Simulation summary

Within GGA-PBEsol, Se substituting for Br (next to 3 Pb) in a sheet of CaPb2Br6 (1 in 18) is found to have a CBM depth below vacuum of 6.3 eV.
A nitrogen-for-selenium substitution (site 3 of 3) in a sheet of ordered InTe0.25Se0.375S0.375 (substitution level 1/6) was studied in HSE (remark: doubtful), where its CBM depth below vacuum equals 4.8 eV.
Within r²SCAN, the (0 1 0) surface of monoclinic CaBiS2Br in No. 12 (t_film = 4.0 Å) is found to have a CBM depth below vacuum of 3.6 eV.
The (0 0 1) surface of orthorhombic In2HfO5 in No. 63 (t_film = 5.4 Å) was studied in HSE, where its CBM depth below vacuum equals 3.4 eV.
The (11-20) surface of rhombohedral Ga3B2NP4 in No. 160 (t_film = 3.4 Å) was studied in r²SCAN, where its CBM depth below vacuum equals 3.8 eV.
Within MS-PBEl, an atomically thin sheet of monoclinic ordered MoSe0.5Te1.5 in No. 10 (number of layers: 2) is found to have a CBM depth below vacuum of 4.0 eV.
The (1 0 0) surface of tetragonal Sc4Ga2O in No. 139 (t_film = 4.2 Å) was studied in r2SCAN+D3(BJ)-ATM, where its CBM depth below vacuum equals 2.9 eV.
Within r2SCAN+D3(BJ)-ATM, the (1 1 0) surface of monoclinic ZrO2 (t_film = 3.6 Å) is found to have a CBM depth below vacuum of 2.4 eV. Measurements on ZrO2 (phase not stated) find an electron affinity of 2.4 eV.
Within GGA-PBEsol, the (1 0 0) surface of stannite CuZn2InS4 (t_film = 13.6 Å) is found to have a CBM depth below vacuum of 3.8 eV.
The (10-10) surface of trigonal Sr2MgS3 in No. 164 (t_film = 10.5 Å) was studied in HSE, where its CBM depth below vacuum equals 2.6 eV.
An atomically thin sheet of monoclinic ordered GeS0.25Se0.75 in No. 11 (number of layers: 3) was studied in rVV10, where its CBM depth below vacuum equals 3.8 eV.
Within HSE, a (100)-cut slab of Pb4CdTe5 (approx. thickness: 8 Å, orientation: {322} (parent cubic basis), substitution: S for outermost Te) is found to have a CBM depth below vacuum of 3.9 eV.
The (010) surface of InGa3N2As2 in Cm (9.0 Å film) was studied in HSE03, where its CBM depth below vacuum equals 4.4 eV.
The (010) surface of CdZn3Se2Te2 in Cm (6.3 Å film) was studied in HSE, where its CBM depth below vacuum equals 3.4 eV.
The (100) surface of AgZnAsO4 in I-4 (12.4 Å film) was studied in GGA-PBEsol, where its CBM depth below vacuum equals 5.5 eV.
The (010) surface of In5Cl3I2 in C2/m (7.2 Å film) was studied in HSE (remark: doubtful: the cell's symmetry or starting geometry may have kept it from a lower structure), where its CBM depth below vacuum equals 3.6 eV.
Within HISS+SOC, the (1 1 0) surface of orthorhombic Rb2Pt3S4 in No. 69 (t_film = 5.5 Å) is found to have a CBM depth below vacuum of 2.4 eV.
Within HSE, the (0 1 0) surface of monoclinic Al2O3 in No. 14 (t_film = 12.0 Å) is found to have a CBM depth below vacuum of 3.4 eV. Experiment gives Al2O3 (phase not stated) an electron affinity of 1.35 eV.
An atomically thin sheet of monoclinic Sn2HfF8 in No. 12 (number of layers: 2) was studied in MS-PBEl, where its CBM depth below vacuum equals 1.9 eV.
The (0 1 0) surface of orthorhombic LiAlSe2 in No. 33 (t_film = 16.5 Å) was studied in revTPSS, where its CBM depth below vacuum equals 3.0 eV.
The (0 1 0) surface of monoclinic SrMg3SnN4 in No. 8 (t_film = 3.4 Å) was studied in GGA-PBEsol, where its CBM depth below vacuum equals 3.1 eV.
Within r²SCAN, the (1 0 0) surface of tetragonal MgAg2TiSe4 in No. 82 (t_film = 8.9 Å) is found to have a CBM depth below vacuum of 4.8 eV.
Within GGA-PBEsol, the (0 0 1) surface of orthorhombic RbMnO4 in No. 62 (t_film = 3.8 Å) is found to have a CBM depth below vacuum of 5.1 eV.
The (1 0 0) surface of tetragonal RbNaSe in No. 129 (t_film = 4.8 Å) was studied in GGA-PBEsol, where its CBM depth below vacuum equals 1.2 eV.
The (1 0 0) surface of monoclinic BaZrWN4 in No. 11 (t_film = 10.9 Å) was studied in HSE, where its CBM depth below vacuum equals 2.9 eV.
A sheet of Bi2Se2Te in R3m (2 layers) was studied in PBEsol+D3(BJ) (remark: doubtful), where its CBM depth below vacuum equals 4.6 eV.
The (1 0 0) surface of orthorhombic ordered AlAs0.2Sb0.8 in No. 44 (t_film = 8.6 Å) was studied in r2SCAN+rVV10, where its CBM depth below vacuum equals 4.1 eV.
An atomically thin sheet of monoclinic Zr2Pt3Se10 in No. 12 (number of layers: 2) was studied in DFT-LDA, where its CBM depth below vacuum equals 5.0 eV.
An atomically thin sheet of monoclinic CrPS3Te in No. 12 (number of layers: 2) was studied in r²SCAN, where its CBM depth below vacuum equals 5.1 eV.
Within HSE, the (1 0 0) surface of orthorhombic ordered CdSe0.2Te0.8 in No. 44 (t_film = 9.1 Å) is found to have a CBM depth below vacuum of 3.7 eV.
An atomically thin sheet of rhombohedral CdI2 in No. 166 (1-layer slab) was studied in r2SCAN+D3(BJ)-ATM, where its CBM depth below vacuum equals 3.7 eV.
An atomically thin sheet of monoclinic MgB2F8 in No. 12 (1-layer slab) was studied in r2SCAN+D3(BJ), where its CBM depth below vacuum equals 1.8 eV.